Cd4Pd2GaAl (P-6m2, #187), -2.4% biaxial strain in the (0001) plane; DFT (PBEsol); volume: 17.5 Å³/atom
tetragonal BaO2; r2SCAN meta-GGA; calculated E_g: 2.74 eV
PdNi2Al (P4/mmm); PBEsol+SOC; N(E) within ~0.2 eV of E_F: 0.904 states/eV per atom; highest spin magnetic moment among all atomic sites: 0.293 μB; maximum absolute m_orb over all atomic sites: 0.022 μB
TiFe6Ge4Si2 (P6/mmm, #191); HSE12s (remark: doubtful: this method may have relaxed the cell to another structure than the given one); volume: 14.5 Å³/atom
Ba8Cu3Au3Zn2 (Fmm2, #42), Fmm2 order with 25% unlike pairs; DFT (PBEsol); N(E) within ~0.4 eV of E_F: 0.756 states/eV per atom; E − E(Fmm2 order, 100% unlike pairs): -2.186 meV/atom
Cs2Rb2KCuSb2 (R-3m, #166), +2% biaxial strain in the (10-10) plane, other dimensions held; DFT (PBEsol); calculated minimum direct band gap: 0.787 eV
PdTa2O6 (Cmmm, #65); WC; N(E) within ~0.4 eV of E_F: 0.400 states/eV per atom
Al5N2PAs2 (R3m); DFT (PBEsol); formation enthalpy: -0.51 eV/atom